r2SCAN run on Ba2TmO3F in P4/nmm (remark: 4f levels left out) finished: energy above the convex hull = 0.0 meV/atom, ρ_calc = 6.71 g/cm3